Simulation summary

Crystal; Symmetry; Theory; Remark; Bulk modulus B0 [GPa]
Cu2Al2GeO6; C2/m; SevenNet-l3i5 (machine-learned potential); -; 129
Ba₃Al₂O₆; I4/mmm; SevenNet-0 (machine-learned potential); -; 99
PuIn2; Cmmm; PET-OMat-S (machine-learned potential); not the ground state; 47
SrCaCu₂F₈; I422; SevenNet-0 (machine-learned potential); -; 69